Computed values

Crystal; Symmetry; Case; Functional; Remark; Result
gaseous IrCl3(NH2); -; name: amidotrichloroiridium; binary-encounter-Bethe (BEB) theory on G0W0 levels//ωB97X-D3(BJ); not checked against measurements; "maximum total ionisation cross section by electron impact 19.3 Å²; electron energy at the ionization cross section maximum 71 eV"
reaction Ru(EtCp)2* → Ru(EtCp)* + (EtCp)* on Al-terminated RuAl(100) precovered with 1.2 (EtCp) per nm²; -; 1.61 nm² cell; rev-vdW-DF2; "this method missed its lab check on clean surfaces' barriers; the barrier may be too high, as the path starts above the reactants' lowest state; the layer rearranges into a higher form than its reference, and a lower one may exist; the search may have missed a lower arrangement of the layer; the saddle is mainly another motion than the bond's breaking"; "transition-state energy relative to the adsorbed reactant 2.56 eV; transition-state energy referenced to the vapour-phase reactant 1.70 eV"
the reaction CH2NH* → CHNH* + H* on Al/Cu-terminated η2-CuAl(001) (axes b < c < a); -; -; rev-vdW-DF2; -; "breaking C-H bond distance at the TS 1.69 Å; absolute value of the transition-state imaginary frequency, frozen slab 622 cm⁻¹; q_Bader(ads) at the TS -1.57 e; zero-point energy correction to the forward activation energy -0.16 eV"
rupture of the Si-O bond between SiF₃ and OAl(OH)₃ in the monoanionic Al silicate cluster by HF in water; -; 3 further explicit waters, etchant at 1 mol/L, associative path; ωB97M-V/SMD//B3LYP-D4; "this method missed its lab check; the change with temperature is unreliable; the metal has fewer neighbors than in many solids, so may react far more easily than its film; the metal may hold too few waters; forms with a further bridge, which can be much lower, were left out"; "Gibbs free energy barrier at 80 °C (largest rise from the reactants or any preceding minimum) 31.9 kJ mol⁻¹; log10 of the pseudo-first-order Eyring rate constant per bond in s⁻¹ at 80 °C and 1 mol/L etchant 8.1"
TaN; No. 187; interstitial P (Pᵢ), P takes a site of N and pushes that atom out, under 1 bar each of PH3 and H2, if no compound forms; RPBE on rescaled r2SCAN geometries; "not checked against measurements; the small cell strains the interstitial, raising its energy"; "log10 of the equilibrium concentration of dissolved P in atoms per host atom at 100 °C -90.9; log10 of the equilibrium concentration of dissolved P in atoms per host atom at 400 °C -50.1; log10 of the equilibrium concentration of dissolved P in atoms per host atom at 800 °C -31.0"
sapphire (Al₂O₃); -; Zr-Si pair (ZrAl–SiAl), charge +1, spin 1/2, about C1 symmetry, nucleus: O with 3 Al at 1.84 to 1.93 Å and 1 Zr at 2.09 Å, 2.09 Å from the atom with the most spin; DFT-HSE06; this charge is never the stable one; "oxygen-17 hyperfine interaction tensor eigenvalue closest to zero 3.10 MHz; ¹⁷O principal hyperfine coupling constant (middle by magnitude) 3.44 MHz; principal component of A(¹⁷O) with the largest absolute value -10.9 MHz; core spin-polarisation contribution to A_iso(¹⁷O) 2.33 MHz"
F-adsorbed Rh(111) (θ = 16.1 F/nm², initially adsorbate-free surface); -; removal of one surface atom as RhF3(g), 0.75 nm² cell; rev-vdW-DF2//r2SCAN+rVV10; "not checked against measurements; a rebuilt layer, which a real surface needn't reach; an upper bound; r2SCAN+rVV10's magnetism here may be an artefact"; ΔE_rem (minimum over sites found, any ligands supplied by the surface) 3.47 eV
an O vacancy in amorphous In-Y oxide (In:Y = 5:1); -; -; HISS; "a learned potential made the glass; not checked against measurements; only 6 of 12 sites gave a value; in r2SCAN it would probably ionise first at most sites; a larger cell would probably lower r2SCAN's barrier at most sites"; σ over sites of the lowest single-hop barrier for vacancy migration, charge 0 0.53 eV